beta-Sr2GeN2 was studied in r2SCAN+rVV10, where its net magnetization equals 0.00 μB/atom. Within DFT-r2SCAN, Ac3La (space group P63/mmc, hexagonal) is found to have a formation energy from the elements of 0.01 eV per atom. Co3Fe2Er (space group Cmmm, orthorhombic) was studied in DFT-r2SCAN (remark: 4f moments left out), where its net magnetization equals 1.67 μB/atom. V3GeC (space group Cmcm, orthorhombic) was studied in DFT-r2SCAN, where its shear modulus μ equals 106 GPa and its E equals 272 GPa. Within DFT-r2SCAN, MnNdSi2 (space group Cmcm, orthorhombic) is found to have a ρ of 5.72 g/cc, an E_hull (compound itself excluded from the hull) of -9 meV atom⁻¹ and a total DOS at the Fermi energy of 0.31 per eV per atom. Mo2Hf2C3 (space group R-3m, rhombohedral) (double counting: fixed, bands: pbesol, kelvin: 600) was studied in PBEsol+DMFT at 600 K with a fixed double counting, paramagnetic, where its charge gap of the paramagnetic DMFT solution equals 0.0 eV, its effective mass enhancement from dynamical mean-field theory equals 1.07, its Sommerfeld parameter γ per f.u. in dynamical mean-field theory (DMFT) equals 7.4 mJ/(mol K²), its DMFT local moment m_loc on long timescales equals 0.09 μ_B and its instantaneous local moment (DFT+DMFT) equals 1.758 μ_B. The (131) surface of YCu4Al (space group Cmmm) was studied in DFT-r2SCAN, where its vacuum work function equals 3.99 eV. Within DFT (HSE06), monoclinic V2O3 is found to have a HSE06 starting-point band gap for G0W0 of 2.15 eV. Within DFT-r2SCAN, Ti3Sc5N8 (space group R-3m, rhombohedral) is found to have a formation energy from the elements of -2.09 eV per atom. Within DFT-r2SCAN, Li2SiS3 (space group Cmc21, orthorhombic) is found to have a bulk modulus B of 39 GPa. Within DFT-r2SCAN, AgAsSe (space group Pbcn, orthorhombic) is found to have a net magnetization of 0.00 μB/atom. Within DFT-r2SCAN, GaZnCu2La (space group P4/nmm, tetragonal) (nonmagnetic calculation) is found to have a formation energy from the elements of -0.37 eV per atom. Within DD-r2SCANH with spin-orbit coupling, GaZn2CuTe4 (space group I-42m, tetragonal) is found to have a smallest vertical gap relative to the band gap Eg, both from DD-r2SCANH of 0.00 eV. Within r2SCAN+U, MnW(PO4)2 (space group P21/m) is found to have a formation energy from the elements of -2.30 eV per atom. Within DFT-r2SCAN, a (100)-oriented surface of In5AuSr2 (space group Cmcm, orthorhombic) is found to have a vacuum work function of 3.68 eV. A (20-1)-oriented surface of Sb6O13 (space group Cm, monoclinic) was studied in r2SCAN+rVV10 (remark: may be polar), where its surface energy σ equals 1.06 J/m2.